Calculated properties

crystal, symmetry, method, calculated smallest direct gap [eV]
AlCu₂InS₂SeTe, P1, TPSSh, 1.346